According to r2SCAN, Co2VGa (space group P4/mmm) has a Curie–Weiss θ of 369 K. Experimentally, Co2VGa (L2_1, Fm-3m) has a Curie-Weiss temperature of 360 K.
According to r2SCAN, monoclinic lanthanum orthotantalate (space group P21/c) has a shear modulus of elasticity of 59.9 GPa, a Young's modulus E of 157 GPa, a lateral contraction ratio ν of 0.31, a crystallographic density Dx of 7.78 g/cc, a hydrostatic bulk modulus of 135 GPa and a universal anisotropic index of 1.3.
According to r2SCAN, Al2ZnAu4La (space group R-3m) has a minimum Au–Al interatomic distance of 2.65 Å, a minimum Au–Zn interatomic distance of 2.70 Å and a minimum La–Au interatomic distance of 3.16 Å.
At the r2SCAN level, CsMnC3N3 (space group Fm-3m) shows a reflection dip wavelength λ_dip of 700 nm and a reflectivity at the bottom of the spectral dip of 3 %.